[MACE-MPA-0 (machine-learned potential)] Ti₂Ru₃Ir₃Al₄ (Imm2), point defect Co_{Ir} (next to 6 Al, 4 Ir, 2 Ru and 2 Ti), 1 in 6: substitution energy = 0.93 eV
[PBEsol] LaNb₂Fe₉ (C2/m), point defect Ta_{Nb}, 1 in 6: substitution energy = -0.20 eV
[PET-OMat-S (machine-learned potential)] Ti₂Ru₃IrAl₂ (P4/mmm), point defect Mo_{Ru} (next to 4 Al and 4 Ti), 1 in 12: substitution energy = 2.08 eV
[PBEsol] Y₂ScZn (P4mm), point defect Lu_{Y} (next to 1 Sc, 8 Y and 4 Zn), 1 in 16: substitution energy = 0.03 eV
[vdW-DF] CsMg4Bi3 (P4/mmm), Zn substituting for Mg, 1 in 16 (remark: doubtful: it includes the strain energy of another functional's geometry): substitution energy = 0.81 eV
[HSE06] Cu₃Sn (P6₃/mmc), point defect Ta_{Cu}, 1 in 18 (remark: doubtful): substitution energy = 1.46 eV
[r²SCAN] Ba₂CaMg₃ (P4/mmm), point defect La_{Ca}, 1 in 4: substitution energy = -0.09 eV
[PBEsol] In5Ga3PAs7 (Pmm2), Si substituting for Ga (next to 3 As and 1 P), 1 in 6 (remark: doubtful): substitution energy = 1.01 eV